DFT results

With MACE-MPA-0 (machine-learned potential), we obtain for tetragonal Ti3Rh2Pd (space group P4/mmm, no. 123) an E_form of -0.68 eV/atom.
Calculations on a neutral Sc antisite on the P site in tetragonal Sc2Rh5P2 (space group P4/mmm, no. 123) (periodic cell with 36 atoms) with DFT (PBEsol) yield an electronic density of states near the Fermi level (within about 0.4 eV) of 0.534 states/eV per atom.
Calculations on Ga incorporated on the Si sublattice (9-fold site) in rhombohedral PdNi2Si4 (space group R-3m, no. 166) (1 out of 16) with r²SCAN+SOC yield an electronic density of states near the Fermi level (within about 0.4 eV) of 0.267 states/eV per atom.
With mBJ, we obtain for monoclinic Al4PAsBiSb (space group Pm, no. 6) a computed energy gap of 0.65 eV.
Calculations on orthorhombic V4MoWNi2 (space group Cmmm, no. 65) with PET-OMat-S (machine-learned potential) yield an E_mix (ref. V2MoNi and V2WNi, both P4/mmm) of 0.460 meV atom⁻¹.
Calculations on Ir incorporated on the Ca sublattice in titanite-type CaGe2O5 (space group C2/c, no. 15) (1 out of 4) with DFT (PBEsol) yield an energy of substitution of 9.13 eV.
With r²SCAN+rVV10, we obtain for tetragonal Ni5Ga2Si(100) (space group I4/mmm, no. 139) (9.1-Å-thick slab) an electronic density of states near the Fermi level (within about 0.2 eV) of 0.722 states/eV per atom.
Calculations on tetragonal Sr2AgGa(110) (space group P4/mmm, no. 123) (8.1-Å-thick slab) with hybrid DFT (HSE06) yield a computed energy gap of 0.00 eV.